Calculated properties

We ran RPBE//r2SCAN+rVV10 on the reaction O-AlEt2* → O-AlHEt* + CH2=CH2 (β-hydride elimination; following O-H* + AlEt3 → O-AlEt2* + C2H6; the grafted Al is bonded to one O and one OH of the surface) on low-cristobalite SiO$_{2}$(101) with 4.9 single silanol groups per square nanometre (1.63 nm² surface cell) (remark: not checked against measurements) and found that its activation energy is 1.67 eV and its energy barrier of the reverse surface reaction, from adsorbed products is 0.48 eV.

We ran ωB97M-V//r2SCAN+rVV10 with a CCSD(T) cluster correction on the reaction O-H* + O-SiH2Cl* → (O)2SiH2* + HCl (later ligand exchange; following O-H* + SiH2Cl2 → O-SiH2Cl* + HCl; the grafted Si is bonded to one O of the surface) on Si(100)-2×1 covered by OH and H (one each per dimer), same-side OH arrangement along the dimer row (1.18 nm² surface cell) (remark: r2SCAN+rVV10 missed its lab check on barriers) and found that its activation energy is 1.16 eV and its energy barrier of the reverse surface reaction, from adsorbed products is 0.96 eV.